monoclinic Ag8In3 (No. 12) by r²SCAN => lattice constant a 9.369 Å, lattice constant b 4.189 Å, lattice constant c 10.73 Å, density 9.864 g/cm³, mean distance to the nearest neighbour 2.940 Å, β of the conventional cell 105.0 °
trigonal ZrVI6 (No. 162), neutral argon at an interstitial site, 24-atom cell, μ_i = μ_i(pure element) by r²SCAN (remark: not the ground state; doubtful: it includes the strain energy of another functional's geometry) => defect formation energy 1.54 eV
tetragonal La2Ni3AgSi4 (No. 115), neutral vacancy on the nickel sublattice (4-fold site), 30-atom supercell by HSE => density of states within about 0.4 eV of the Fermi level 0.328 states/eV per atom
cubic CoGaGe (110) surface (No. 216), thickness t = 5.9 Å by PBEsol+DMFT => largest lasting moment of a d shell in the paramagnet 0.236 μB, largest instantaneous moment of a d shell 1.407 μB, mass enhancement of the quasiparticles 1.357
monoclinic potassium dithiomolybdate (K2MoO2S2) (No. 15), (001) face, thickness t = 12.3 Å by HSEsol+SOC => ionization potential 6.49 eV
tetragonal Sr2LaCoMnO7 (No. 107), neutral vacancy on the oxygen sublattice (next to 1 Co), 48-atom cell, μ_i = μ_i(pure element) by HSE (remark: doubtful: it includes the strain energy of another functional's geometry) => defect formation energy 2.93 eV
trigonal MgCd2HgS4 (No. 156), neutral vacancy on the magnesium sublattice, 32-atom supercell by TM (remark: doubtful: the moment doesn't fit the electron count, so bands are partly filled on this k-mesh) => net spin moment of the cell 1.56 μB, largest spin moment on one atom 0.270 μB
orthorhombic TiVGe (100) surface (No. 62), thickness t = 13.2 Å by rMS-RPBEl (remark: doubtful: it includes the strain energy of another functional's geometry) => surface energy 2.77 J/m²
Nb2Mo (I4/mmm) by SG4 => volume 16.7 Å³ per atom
rhombohedral NaYTl2Cl6 (10-10) surface (No. 148), thickness t = 8.7 Å by r²SCAN => ionization potential 6.62 eV
Al6Ge5 (R-3c), Bi substituting for Al, 1 in 24 by r2SCANh (remark: doubtful) => calculated widest gap near the Fermi level 0.415 eV, calculated gap between filled and empty levels 0.415 eV
monoclinic nickel phosphorus triselenide (NiPSe3) (No. 12), silicon at the phosphorus position, on 1 of 6 sublattice sites by HISS (remark: not the ground state) => calculated widest gap near the Fermi level 1.840 eV, calculated gap between filled and empty levels 0.000 eV, net spin moment of the cell 11 μB, largest spin moment on one atom 1.523 μB [expt.: undoped NiPSe3 (C2/m): optical gap 1.2 eV]
ScFeAl5 (P4/mmm), Os substituting for Fe, 1 in 4 by DFT-LDA (remark: doubtful: it includes the strain energy of another functional's geometry) => substitution energy -0.06 eV
trigonal KGeO6I (11-20) surface (No. 149), thickness t = 10.1 Å by HSE => ionization potential 7.71 eV
tetragonal Hf3Ir5B2 (No. 127), iron at the iridium position (4-fold site), on 1 of 20 sublattice sites by GGA-PBEsol => density of states within about 0.4 eV of the Fermi level 0.322 states/eV per atom
tetragonal La2AuSb4 (No. 115), neutral antimony on the gold site, 28-atom supercell by HSEsol => density of states within about 0.4 eV of the Fermi level 0.307 states/eV per atom
tetragonal La6AgGa (100) surface (No. 139), thickness t = 8.0 Å by HSE => work function 2.87 eV
D019 MoCo3, antimony at the molybdenum position, on 1 of 6 sublattice sites by GGA-PBEsol => density of states within about 0.4 eV of the Fermi level 0.969 states/eV per atom, spin polarisation near the Fermi level -2.08 %, net spin moment of the cell 3.784 μB, largest spin moment on one atom 0.301 μB
BNbO4 (F-43m) by SevenNet-l3i5 (machine-learned potential) => bulk modulus 127 GPa
LaNi6Si4 (P-6m2), Bi substituting for Si (9-fold site), 1 in 12 by GGA-PBEsol => density of states within about 0.4 eV of the Fermi level 0.582 states/eV per atom
Ni2Al5 (C2/c), (001) surface, 16.5 Å film by GGA-PBEsol => mean distance to the nearest neighbour 2.390 Å, distance between the film's outermost nuclei 15.14 Å, shortest distance between two atoms 2.271 Å
orthorhombic Ca2BiSbO7 (No. 74) by SOGGA11 => energy of formation -1.56 eV per atom
orthorhombic TiFeSi (010) surface (No. 62), thickness t = 9.7 Å by GGA-PBEsol => surface energy 2.93 J/m²
rhombohedral perovskite LaCuO3 by r2SCAN+D3(BJ)-ATM => density of states within about 0.4 eV of the Fermi level 0.235 states/eV per atom
Pt2Cu (I4/mmm), (001) surface, 11.2 Å film by GGA-PBEsol => density of states within about 0.2 eV of the Fermi level 1.437 states/eV per atom
Mg3Ga (R-3m) by r2SCAN+D3(BJ)-ATM+SOC => density of states within about 0.4 eV of the Fermi level 0.349 states/eV per atom
triclinic Mn2TiSe4 (No. 1), antimony at the selenium position (next to 3 Mn and 1 Ti), on 1 of 20 sublattice sites by SevenNet-l3i5 (machine-learned potential) => substitution energy 1.52 eV
cubic Fr2NaAsBr6 (No. 225), phosphorus at the arsenic position, on 1 of 4 sublattice sites by GGA-PBEsol => calculated widest gap near the Fermi level 2.185 eV, calculated gap between filled and empty levels 2.185 eV
rhombohedral YZrP2 (No. 166) by GGA-PBEsol (remark: without LO-TO splitting) => top optical phonon 345 cm⁻¹
NbWCr2 (P4/mmm), Mo substituting for W, 1 in 8 by HSE03 => density of states within about 0.4 eV of the Fermi level 0.559 states/eV per atom
orthorhombic CaMg3La2Pt4 (No. 21) by r²SCAN => mean distance from Ca to its 8 nearest neighbours 2.896 Å
orthorhombic Ni6Co4CuAl (No. 44) by r²SCAN (remark: doubtful: it includes the strain energy of another functional's geometry) => energy of mixing from Ni6Cu5Al and Ni6Co5Al in the Immm structure 22.34 meV/atom